Computed values

r2SCAN run on scandium nickel germanide (ScNi₄Ge) (space group F4̄3m) finished: calculated density = 7.75 g/cm³, formation energy ΔEcp relative to the most competing phases = 133 meV per atom, cohesive energy Ec = 4.74 eV per atom, density of states at the Fermi level = 0.73 per eV per atom
r2SCAN+rVV10 run on cesium mercury chloride (Cs₂HgCl₄) (space group Pnma) finished: calculated density = 4.19 g/cm³, formation energy ΔEcp relative to the most competing phases = 17 meV per atom, cohesive energy Ec = 2.81 eV per atom
r2SCAN run on BaLuAgSe3 (space group Cmcm) finished: calculated density = 6.85 g/cm³, formation energy ΔEcp relative to the most competing phases = -2 meV per atom, cohesive energy Ec = 4.55 eV per atom
r2SCAN run on Ti4Co7Si4 (space group P-43m) finished: calculated density = 6.58 g/cm³, formation energy ΔEcp relative to the most competing phases = 30 meV per atom, cohesive energy Ec = 5.35 eV per atom, density of states at the Fermi level = 0.34 per eV per atom
r2SCAN+rVV10 run on β-AgI (space group P63mc) finished: calculated density = 5.60 g/cm³, formation energy ΔEcp relative to the most competing phases = 20 meV per atom, cohesive energy Ec = 2.54 eV per atom [experiment: density 5.7 g/cm³ (iodyrite); AgI (phase not stated): cohesive energy 2.36 eV per atom]
HSE06 run on lanthanum aluminum titanium oxide (La₅Al₃Ti₃O₁₈) (space group P1̄) finished: calculated density = 5.95 g/cm³, formation energy ΔEcp relative to the most competing phases = 19 meV per atom
r2SCAN run on MgScReN4 (space group P4122) finished: calculated density = 6.32 g/cm³, cohesive energy Ec = 5.56 eV per atom
r2SCAN+rVV10 run on Nb3TeI7 (space group P3m1) finished: calculated density = 6.07 g/cm³, formation energy ΔEcp relative to the most competing phases = -39 meV per atom, cohesive energy Ec = 3.67 eV per atom
r2SCAN+rVV10 run on indium gallium arsenide (InGaAs₂) (space group P4̄2c) finished: calculated density = 5.52 g/cm³, formation energy ΔEcp relative to the most competing phases = 16 meV per atom, cohesive energy Ec = 3.33 eV per atom
r2SCAN run on platinum gallium aluminum germanide (Pt₈GaAlGe₆) (space group Pm) finished: calculated density = 13.40 g/cm³, formation energy ΔEcp relative to the most competing phases = 0 meV per atom, cohesive energy Ec = 5.28 eV per atom, density of states at the Fermi level = 0.24 per eV per atom
r2SCAN run on ScIn(BO3)2 (space group R-3) finished: calculated density = 4.49 g/cm³, formation energy ΔEcp relative to the most competing phases = -3 meV per atom, cohesive energy Ec = 6.37 eV per atom
r2SCAN+rVV10 run on CsHfZrTi₄GaSi₉Te₂ (space group Pmmm) finished: calculated density = 5.71 g/cm³, formation energy ΔEcp relative to the most competing phases = 54 meV per atom, cohesive energy Ec = 5.14 eV per atom, density of states at the Fermi level = 0.19 per eV per atom
r2SCAN+rVV10 run on Ca3SnTe4 (space group Pm-3m) finished: calculated density = 4.88 g/cm³, formation energy ΔEcp relative to the most competing phases = 6 meV per atom, cohesive energy Ec = 4.01 eV per atom
r2SCAN+rVV10 run on Rb₂GeCl₄ (space group P2₁2₁2) finished: calculated density = 2.84 g/cm³, formation energy ΔEcp relative to the most competing phases = 40 meV per atom, cohesive energy Ec = 3.30 eV per atom
r2SCAN run on magnesium zinc oxide (Mg₄ZnO₅) (space group C2/m) finished: calculated density = 4.30 g/cm³, formation energy ΔEcp relative to the most competing phases = 18 meV per atom, cohesive energy Ec = 4.94 eV per atom
r2SCAN run on KNaSrTaO₄F (space group P2₁/c) finished: calculated density = 4.45 g/cm³, cohesive energy Ec = 5.61 eV per atom
r2SCAN run on Na3Bi2O6 (space group P2/c) finished: calculated density = 6.03 g/cm³, formation energy ΔEcp relative to the most competing phases = 51 meV per atom, cohesive energy Ec = 3.62 eV per atom
r2SCAN+U+rVV10 run on copper chromium oxide (CuCrO₄) (space group Cmcm) finished: calculated density = 4.31 g/cm³, formation energy ΔEcp relative to the most competing phases = -23 meV per atom
r2SCAN run on Ni₂GeTe (space group P3m1) finished: calculated density = 7.96 g/cm³, formation energy ΔEcp relative to the most competing phases = 24 meV per atom, cohesive energy Ec = 4.09 eV per atom, density of states at the Fermi level = 0.48 per eV per atom
rev-vdW-DF2 run on Ge3As2Te6 (space group Cm) finished: calculated density = 5.99 g/cm³, formation energy ΔEcp relative to the most competing phases = 22 meV per atom [experiment: Ge3As2Te6 (trigonal, R-3m): density 6.29 g/cm³ (X-ray density)]
r2SCANh run on Zn₈Al₈BiAs₇S₈ (space group Cm) finished: calculated density = 4.13 g/cm³
r2SCAN run on titanium nitride (TiN) finished: calculated density = 5.42 g/cm³, cohesive energy Ec = 6.68 eV per atom, density of states at the Fermi level = 0.407 per eV per atom [experiment: density 5.4 g/cm³ (cubic (fcc)), cohesive energy 6.6 eV per atom (NaCl type)]
r2SCAN run on FeSi₁₅H₁₄ (space group P1) finished: calculated density = 2.04 g/cm³, formation energy ΔEcp relative to the most competing phases = 122 meV per atom, cohesive energy Ec = 3.49 eV per atom
r2SCAN run on lead oxide (PbO) (space group Cmcm) finished: calculated density = 8.02 g/cm³, formation energy ΔEcp relative to the most competing phases = 11 meV per atom, cohesive energy Ec = 4.04 eV per atom [experiment: PbO (litharge, tetragonal, P4/nmm): density 9.14 g/cm³ (specific gravity); PbO (phase not stated): cohesive energy 662 kJ/mol, or 3.43 eV per atom (heats of formation)]
r2SCAN+rVV10 run on orthorhombic SiP (space group Cmc2₁) finished: calculated density = 2.37 g/cm³, formation energy ΔEcp relative to the most competing phases = -42 meV per atom, cohesive energy Ec = 4.36 eV per atom [experiment: density 2.4 g/cm³ (powder)]
r2SCAN run on MgSbF₅ (space group P4/n) finished: calculated density = 3.61 g/cm³, formation energy ΔEcp relative to the most competing phases = 117 meV per atom, cohesive energy Ec = 4.18 eV per atom
r2SCAN+rVV10 run on Ca₄Zn₂As₂Te₃ (space group P3̄m1) finished: calculated density = 4.70 g/cm³, formation energy ΔEcp relative to the most competing phases = 29 meV per atom, cohesive energy Ec = 3.74 eV per atom
r2SCAN run on scandium hafnium nitride (ScHf₂N) (space group C222₁) finished: calculated density = 9.83 g/cm³, formation energy ΔEcp relative to the most competing phases = 108 meV per atom, cohesive energy Ec = 6.38 eV per atom, density of states at the Fermi level = 0.70 per eV per atom
r2SCAN run on gadolinium iron oxide (Gd₄Fe₃O₁₂) (space group P1̄) finished: calculated density = 7.27 g/cm³, formation energy ΔEcp relative to the most competing phases = -15 meV per atom, cohesive energy Ec = 6.07 eV per atom
r2SCAN+rVV10 run on lanthanum silver telluride (La₄AgTe₁₂) (space group Cm) finished: calculated density = 6.63 g/cm³, formation energy ΔEcp relative to the most competing phases = 25 meV per atom, cohesive energy Ec = 4.11 eV per atom, density of states at the Fermi level = 0.19 per eV per atom
r2SCAN run on Zn2Sn3Ta2O13 (space group P-1) finished: calculated density = 7.44 g/cm³, formation energy ΔEcp relative to the most competing phases = 27 meV per atom, cohesive energy Ec = 5.51 eV per atom
r2SCAN+rVV10 run on strontium magnesium antimonide (Sr₂MgSb₂) (space group P4₂/mcm) finished: calculated density = 4.43 g/cm³, formation energy ΔEcp relative to the most competing phases = 68 meV per atom, cohesive energy Ec = 3.31 eV per atom